DFT results

We ran r2SCAN meta-GGA on an O atom (bonded to 1 Ga and 3 Zn at 1.87 to 2.08 Å) in low-density non-crystalline InGaZnO4 (mass density 5.53 g/cm³) (defect-free, melt-quenched sample 1) (remark: such values missed their lab check; a learned potential made the glass) and found that its electric quadrupole coupling constant C_Q of the O-17 nucleus is -1.25 MHz and its electric field gradient asymmetry parameter is 0.65.
When an O atom (bonded to 1 In and 2 Ga at 1.86 to 2.05 Å) in amorphous oxide with a metal composition of In:Ga:Zn = 2:1:1 (defect-free, melt-quenched sample 7) is calculated with HSE06 on r2SCAN geometries (remark: such values missed their lab check; a learned potential made the glass), the electric quadrupole coupling constant C_Q of the O-17 nucleus is 6.73 MHz.
When an O atom (neighbours In at 2.12 Å (which has 6 O), In at 2.17 Å (5 O), In at 2.26 Å (6 O), In at 2.27 Å (5 O); 2.76 Å from the defect) at an O vacancy (charge +2; the missing O was bonded to 2 In and 1 Ga; nearest metals In at 2.4 Å, In at 2.5 Å, Ga at 3.0 Å, In at 3.2 Å and Ga at 3.4 Å) in non-crystalline In-Ga oxide of metal composition In:Ga = 3:1 is calculated with LAK on r2SCAN geometries (remark: such values missed their lab check; a learned potential made the glass), the electric quadrupole coupling constant C_Q of the O-17 nucleus is 2.37 MHz and the electric field gradient asymmetry parameter is 0.63.